{"formula": "As-doped HfS₂ (P3̅m1), 2.08% As_S, 6.2×10²⁰ cm⁻³", "case": "layered bulk, periodic dopants (q = 0), undoped r2SCAN+rVV10 cell, w/o SOC", "xc": "TASK on r2SCAN+rVV10 geometries", "remark": "not checked against measurements; the valence band edge is ill-defined", "calculated mean energy of the lowest minority-spin As p level in the gap (above the valence band edge) [eV]": 0.17, "calculated bottom of the lowest minority-spin As p level in the gap (above the valence band edge) [eV]": 0.09, "calculated top of the lowest minority-spin As p level in the gap (above the valence band edge) [eV]": 0.33, "filling of the lowest minority-spin As p level in the gap [%]": 100, "share on As of the lowest minority-spin As p level in the gap [%]": 30}